Calculated properties

* gaseous InBr2I, name: dibromoiodoindium: binary-encounter-Bethe (BEB) theory on Hartree-Fock orbitals with an ωB97M-V threshold (remark: not checked against measurements) maximum total ionisation cross section by electron impact 16.0 Å², electron impact energy at maximum σ_ion 62 eV
* gaseous CoCp(CO)(PH3), name: carbonyl(cyclopentadienyl)(phosphine)cobalt: binary-encounter-Bethe (BEB) theory on Hartree-Fock orbitals with an ωB97M-V threshold (remark: not checked against measurements; its ionization threshold is unsure; Hartree-Fock's electronic state may differ from DFT's) maximum total ionisation cross section by electron impact 20.4 Å², electron impact energy at maximum σ_ion 83 eV